Calculated properties

Crystal  Case  Theory  Remark  Result
hydroxylated α-cristobalite SiO<sub>2</sub>(101) (single silanols, 4.9 OH/nm²)  reaction O-GaEt2* + N2O → O-GaEt(OEt)* + N2 (oxidant's insertion; following O-H* + GaEt3 → O-GaEt2* + C2H6; the grafted Ga is bonded to one O and one OH of the surface), simulation box cross-sectional area: 1.63 nm2  transition-state theory on HSE06-D3(BJ)//r2SCAN+rVV10 with a ωB97M-V cluster correction  not checked against measurements  base-10 logarithm of the forward reaction rate (s⁻¹ per vacant site) for the gaseous reactant at 1 Torr and 100 °C -22.5; base-10 logarithm of the forward reaction rate (s⁻¹ per vacant site) for the gaseous reactant at 1 Torr and 200 °C -17.0; base-10 logarithm of the forward reaction rate (s⁻¹ per vacant site) for the gaseous reactant at 1 Torr and 300 °C -13.4; base-10 logarithm of the forward reaction rate (s⁻¹ per vacant site) for the gaseous reactant at 1 Torr and 400 °C -10.8; base-10 logarithm of the forward reaction rate constant (s⁻¹) from the adsorbed complex at 100 °C -15.8; base-10 logarithm of the forward reaction rate constant (s⁻¹) from the adsorbed complex at 200 °C -9.8
cyclo[C(CHCH3)CHCHCHCH] adsorbed on Si-terminated NiSi2(111) precovered with 15.6 Si per nm²  slab area 1.15 × 10⁻¹⁴ cm² per cell  rev-vdW-DF2  the surface itself rearranges; the layer rearranges into a lower form than its reference  d(C_ads–Si_surf), shortest 1.96 angstrom; largest C-C bond length inside the adsorbate 1.53 angstrom
BH<sub>2</sub>N(C(CH<sub>3</sub>)(NCH<sub>3</sub>))(CH<sub>3</sub>)(ad) on the ruthenium (10-15) crystal face  -  RPBE//rev-vdW-DF2  the same calculation in rev-vdW-DF2 missed its lab check on binding energies; a lower, chelated state may have been missed  harmonic free energy of adsorption at 10 Pa and 200 °C -0.06 eV; harmonic free energy of adsorption at 10 Pa and 300 °C 0.26 eV
bare Al(111)  band of the Al-Cl stretch of Cl bonded to Al (one mode per cell) at the reacting site after the step MoCl4* → MoCl3* + Cl* (earlier: MoCl5 dissociates at its bond to Cl), 1.1 nm² cell  r2SCAN+rVV10  not checked against measurements; the product may have lower forms  surface-normal component of the infrared intensity per cell 35 km/mol